DFT results

MnPd6In in P4/mmm, No. 123 / DFT-PBEsol / formation energy per atom -0.3 eV/atom